Calculated properties

| compound | system | method | remark | result |
|---|---|---|---|---|
| OH-terminated α-cristobalite SiO<sub>2</sub>(101), 4.9 single SiOH/nm² | reaction Y-O-H* + Hf(NMe2)4 → Y-O-Hf(NMe2)3* + HNMe2 (next cycle's ligand exchange; following O-H* + YCp3 → O-Y(C5H5)2* + CpH and then O-Y(C5H5)2* + H2O → O-Y(C5H5)(OH)* + CpH and then O-Y(C5H5)(OH)* + H2O → O-Y(OH)2* + CpH; the grafted Y is bonded to three O and one OH of the surface), 1.63 nm² cell | RPBE//r2SCAN+rVV10 | not checked against measurements; a surface group had already gained or lost an atom, unlike in the equation; the reference surface relaxed to a lower form; the starting fragment isn't quite the equation's | adsorption energy before reaction (negative if bound) 0.05 eV; reaction energy (from the separated reactants to the adsorbed products, before desorption) -0.44 eV |
| Si(111), with one F on each top Si atom | etch step (*Si)3SiF + FNO(g) → (*Si)2SiF2 + *Si(NO) (FNO breaking the Si-Si back bond), 1.15 nm² cell | HSE06-D3(BJ)//r2SCAN+rVV10 | not checked against measurements | adsorption energy before reaction (negative if bound) -0.14 eV |